DFT results

Compound	Case	Functional	Remark	Result
amorphous InGaZnO4 (cooled at 3 K/ps)	H atom (neighbours Zn at 1.68 Å (which has 4 O), Ga at 2.11 Å (5 O); nearest O at 2.34 and 2.36 Å) with the most spin in its sphere at interstitial H (charge 0; as H on metal; nearest metals Zn at 1.7 Å, Ga at 2.1 Å, Ga at 2.6 Å, In at 2.9 Å and In at 3.3 Å)	r2SCAN	a learned potential made the glass; the structure isn't a minimum in HSE06; this form is never the stable one in HSE06	spin-up minus spin-down s-electron count in the atomic PAW sphere 0.208 electrons
In-Ga-Zn oxide (amorphous, 1:1:4 metal atomic ratio)	O atom (neighbours Zn at 2.02 Å (which has 3 O), In at 2.05 Å (4 O), In at 2.07 Å (5 O); 2.37 Å from the defect) at an O vacancy holding two H (charge +1; as two H on metals; the missing O was bonded to 1 In and 3 Zn; nearest metals Zn at 1.8 Å, Zn at 1.9 Å, Zn at 2.1 Å, In at 2.6 Å and Ga at 3.2 Å)	r2SCAN	a learned potential made the glass; this form is never the stable one in HSE06	spin-up minus spin-down s-electron count in the atomic PAW sphere 0.006 electrons; p-electron spin moment of the atom within its PAW sphere 0.086 electrons
In-Ga-Zn oxide (amorphous, 1:1:2 metal atomic ratio)	O atom (neighbours Ga at 1.81 Å (which has 3 O), Zn at 1.95 Å (4 O), In at 2.03 Å (5 O); 2.79 Å from the defect) at an O vacancy (charge +1; the missing O was bonded to 2 Ga and 1 Zn; nearest metals Ga at 1.9 Å, Zn at 2.6 Å, Ga at 2.9 Å, Zn at 3.1 Å and Zn at 3.2 Å)	LAK on r²SCAN geometries	a learned potential made the glass; this form is never the stable one in HSE06	spin-up minus spin-down s-electron count in the atomic PAW sphere 0.006 electrons; p-electron spin moment of the atom within its PAW sphere 0.058 electrons
a-InZnO (In:Zn = 5:1)	In atom (neighbours O at 2.12, 2.15, 2.16, 2.20, 2.25 and 2.49 Å; nearest metal Zn at 3.04 Å; 5.0 Å from the defect) at an O vacancy (charge +1; the missing O was bonded to 3 In; nearest metals In at 2.1 Å, In at 2.5 Å, In at 2.6 Å, In at 3.1 Å and In at 3.3 Å)	LAK on r²SCAN geometries	a learned potential made the glass; it may ionize in a larger cell; this form is never the stable one in HSE06	spin-up minus spin-down s-electron count in the atomic PAW sphere 0.003 electrons; p-electron spin moment of the atom within its PAW sphere 0.000 electrons; d-projected spin population within the atomic PAW sphere 0.000 electrons
a-InGaO (In:Ga = 1:5)	Ga atom (neighbours O at 1.82, 1.83, 1.88 and 2.01 Å; nearest metal In at 2.85 Å; 3.61 Å from the defect) at an O vacancy holding one H (charge 0; as H on metal; the missing O was bonded to 3 Ga; nearest metals Ga at 1.7 Å, Ga at 1.9 Å, Ga at 2.2 Å, In at 3.1 Å and Ga at 3.4 Å)	LAK on r²SCAN geometries	a learned potential made the glass; this form is never the stable one in HSE06	spin-up minus spin-down s-electron count in the atomic PAW sphere 0.007 electrons; p-electron spin moment of the atom within its PAW sphere 0.004 electrons; d-projected spin population within the atomic PAW sphere 0.005 electrons
a-InGaO (In:Ga = 1:2)	Ga atom (neighbours O at 1.85, 1.86 and 1.89 Å; nearest metal Ga at 2.99 Å; 1.91 Å from the defect) with the most spin in its sphere at an O vacancy (charge +1; the missing O was bonded to 3 Ga; nearest metals Ga at 1.9 Å, Ga at 2.0 Å, Ga at 2.5 Å, In at 3.2 Å and Ga at 3.3 Å)	r2SCAN	a learned potential made the glass; it may ionize in a larger cell; this form is never the stable one in HSE06	spin-up minus spin-down s-electron count in the atomic PAW sphere 0.136 electrons; p-electron spin moment of the atom within its PAW sphere 0.106 electrons; d-projected spin population within the atomic PAW sphere 0.001 electrons
amorphous In-Ga-Zn oxide (In:Ga:Zn = 2:1:2)	Ga atom (neighbours O at 1.83, 1.85 and 1.88 Å; nearest metal Zn at 2.83 Å; 1.68 Å from the defect) with the most spin in its sphere at an O vacancy (charge +1; the missing O was bonded to 1 In, 1 Ga and 1 Zn; nearest metals Ga at 1.7 Å, Zn at 2.0 Å, In at 2.1 Å, In at 3.3 Å and Zn at 3.4 Å)	r2SCAN	a learned potential made the glass; the structure isn't a minimum in HSE06; this form is never the stable one in HSE06	spin-up minus spin-down s-electron count in the atomic PAW sphere 0.060 electrons; p-electron spin moment of the atom within its PAW sphere 0.083 electrons; d-projected spin population within the atomic PAW sphere 0.007 electrons
In-Ga-Zn oxide (amorphous, 5:1:6 metal atomic ratio)	O atom (neighbours Zn at 1.90 Å (which has 4 O), In at 2.05 Å (5 O), In at 2.14 Å (6 O); 2.43 Å from the defect) at an O vacancy holding two H (charge +1; as two H on metals; the missing O was bonded to 2 In and 1 Ga; nearest metals Ga at 1.7 Å, In at 2.1 Å, Zn at 3.1 Å, In at 3.3 Å and Zn at 3.3 Å)	r2SCAN	a learned potential made the glass; the structure isn't a minimum in HSE06; this form is never the stable one in HSE06	spin-up minus spin-down s-electron count in the atomic PAW sphere 0.005 electrons; p-electron spin moment of the atom within its PAW sphere 0.128 electrons
amorphous In-Zn oxide (In:Zn = 2:1)	In atom (neighbours O at 2.08, 2.09 and 2.10 Å; nearest metal Zn at 3.19 Å; 1.75 Å from the defect) with the most spin in its sphere at an O vacancy (charge +1; the missing O was bonded to 4 In; nearest metals In at 1.7 Å, In at 2.4 Å, In at 2.5 Å, In at 2.8 Å and Zn at 3.6 Å)	r2SCAN	a learned potential made the glass; it may ionize in a larger cell; this form is never the stable one in HSE06	spin-up minus spin-down s-electron count in the atomic PAW sphere 0.115 electrons; p-electron spin moment of the atom within its PAW sphere 0.081 electrons; d-projected spin population within the atomic PAW sphere 0.001 electrons
a-GaZnO (Ga:Zn = 2:1)	Zn atom (neighbours O at 1.85, 1.89 and 1.91 Å; nearest metal Ga at 2.89 Å; 4.3 Å from the defect) at an O vacancy (charge +1; the missing O was bonded to 3 Ga; nearest metals Ga at 1.9 Å, Ga at 2.1 Å, Ga at 2.4 Å, Ga at 2.8 Å and Zn at 3.1 Å)	HSE06 on r²SCAN geometries	a learned potential made the glass; this form is never the stable one in HSE06	spin-up minus spin-down s-electron count in the atomic PAW sphere 0.004 electrons; p-electron spin moment of the atom within its PAW sphere 0.002 electrons; d-projected spin population within the atomic PAW sphere 0.000 electrons
In-Ga-Zn oxide (amorphous, 1:2:1 metal atomic ratio)	O atom (neighbours Ga at 1.88 Å (which has 3 O), In at 2.10 Å (6 O), In at 2.24 Å (6 O); 3.44 Å from the defect) at an O vacancy (charge +1; the missing O was bonded to 1 In, 1 Ga and 1 Zn; nearest metals Ga at 1.9 Å, Zn at 2.0 Å, In at 2.9 Å, Ga at 3.1 Å and Ga at 3.2 Å)	HSE06 on r²SCAN geometries	a learned potential made the glass; this form is never the stable one in HSE06	spin-up minus spin-down s-electron count in the atomic PAW sphere 0.007 electrons; p-electron spin moment of the atom within its PAW sphere 0.067 electrons
amorphous In-Ga-Zn oxide (In:Ga:Zn = 3:2:1)	Ga atom (neighbours O at 1.83, 1.83 and 1.83 Å; nearest metal In at 3.06 Å; 2.01 Å from the defect) at an O vacancy (charge +1; the missing O was bonded to 1 In, 2 Ga and 1 Zn; nearest metals In at 2.0 Å, Ga at 2.0 Å, Zn at 2.5 Å, Ga at 2.5 Å and Ga at 3.5 Å)	r2SCAN	a learned potential made the glass; this form is never the stable one in HSE06	spin-up minus spin-down s-electron count in the atomic PAW sphere 0.035 electrons; p-electron spin moment of the atom within its PAW sphere 0.068 electrons; d-projected spin population within the atomic PAW sphere 0.014 electrons